First-principles data

Crystal & System & Method & Remark & Result \\
\hline
gaseous Si(CH2Ph)Cl3 & name: (benzyl)trichlorosilane & PBE0-D3(BJ)//ωB97X-D3(BJ) & this method's mean absolute error is over its lab check's limit & adiabatic EA 0.52 eV \\
gaseous Hf(OH) & name: hydroxohafnium & B2GP-PLYP-D3(BJ)//ωB97X-D3(BJ) & not checked against measurements; more diffuse functions might bind the anion more; the ion is at best metastable & adiabatic EA -0.12 eV \\
gaseous Te(OSiMe3) & name: (trimethylsiloxo)tellurium & ωB97M-V//ωB97X-D3(BJ) & not checked against measurements & adiabatic EA 2.00 eV \\
gaseous SiHFBr2 & name: dibromofluorosilane & PBE0-D3(BJ)//ωB97X-D3(BJ) & not checked against measurements & adiabatic EA 0.81 eV; vertical detachment energy of the anion 2.74 eV \\
gaseous CH2Ph & name: benzyl radical & PBE0-D3(BJ)//ωB97X-D3(BJ) & this method's mean absolute error is over its lab check's limit & adiabatic EA 0.81 eV \\
gaseous IrCp(CO)(PMe3) & name: carbonyl(cyclopentadienyl)(trimethylphosphine)iridium & r²SCAN-D4//ωB97X-D3(BJ) & not checked against measurements; the ion is at best metastable; a dipole-bound anion wouldn't show in this basis & adiabatic EA -0.21 eV \\
gaseous CCl3O & name: trichloromethoxy radical & CCSD(T)//ωB97X-D3(BJ) & - & adiabatic EA 4.85 eV \\
gaseous AlMe2(iBu) & name: isobutyldimethylaluminium & PBE0-D3(BJ)//ωB97X-D3(BJ) & not checked against measurements; the ion is at best metastable & adiabatic EA 0.05 eV; vertical detachment energy of the anion 0.75 eV \\
gaseous SH & name: sulfanyl radical & PBE0-D3(BJ)//ωB97X-D3(BJ) & this method's mean absolute error is over its lab check's limit & adiabatic EA 2.19 eV \\
gaseous Co(allyl) & name: (allyl)cobalt & B2GP-PLYP-D3(BJ)//ωB97X-D3(BJ) & not checked against measurements; a ground state's spin is unsure; an electronic state is unsure & adiabatic EA 0.05 eV; vertical detachment energy of the anion 0.16 eV \\
gaseous Ni(EtCp) & name: (ethylcyclopentadienyl)nickel & PBE0-D3(BJ)//ωB97X-D3(BJ) & not checked against measurements; a ground state's spin is unsure & adiabatic EA 0.73 eV; vertical detachment energy of the anion 0.94 eV \\
gaseous InMe(NSi2H6) & name: (disilylamido)(methyl)indium & ωB97M-V//ωB97X-D3(BJ) & not checked against measurements & adiabatic EA 2.16 eV \\
gaseous Mn(O2CH)2 & name: bis(formato)manganese & B2GP-PLYP-D3(BJ)//ωB97X-D3(BJ) & not checked against measurements; a ground state's spin is unsure & adiabatic EA 0.52 eV; vertical detachment energy of the anion 1.64 eV \\
gaseous IrMe2 & name: dimethyliridium & ωB97M-V//ωB97X-D3(BJ) & not checked against measurements; a ground state's spin is unsure & adiabatic EA 0.86 eV; vertical detachment energy of the anion 0.81 eV \\
gaseous BuPO3H2 & name: butylphosphonic acid & B2GP-PLYP-D3(BJ)//ωB97X-D3(BJ) & not checked against measurements; more diffuse functions might bind the anion more; the ion is at best metastable & adiabatic EA -0.28 eV; vertical detachment energy of the anion 0.12 eV \\
gaseous GaBr2(SMe2) & name: dibromo(dimethyl sulfide)gallium & ωB97M-V//ωB97X-D3(BJ) & not checked against measurements & adiabatic EA 2.69 eV \\